Calculations on intermetallic TiAuCuIn (F4̄3m, #216) with DFT-PBEsol yield a D(E) averaged from about 0.2 eV below to about 0.2 eV above E_F of 0.554 states/eV per atom, an average v_F of 3.792 10⁵ m/s, a modulus of rigidity (Hill average) of 29.38 GPa, a Hill Young's modulus E_H of 82.39 GPa, an elastic stiffness constant C11 of 147.9 GPa and an elastic stiffness constant C12 of 136.8 GPa. Calculations on Pb4STe3 (P4/mmm) with hybrid DFT (HSE06) yield a lattice constant a of 4.534 angstrom, a cell length c of 12.74 angstrom, a density of 7.887 g/cm3, a ⟨d_NN⟩ of 3.113 angstrom and an average distance from Te to its 6 nearest neighbors of 3.221 angstrom.